First-principles data

Task: estimate the r²SCAN result for CuHf2Ir (space group P21/m).
Answer: interband ε2 at 3 eV 14 and interband ε2 at 5 eV 11

Q: What does r²SCAN give for AuCuY2 (space group Fm-3m)?
A: The density of states at the Fermi energy including spin-orbit interaction is 0.47 per eV per atom.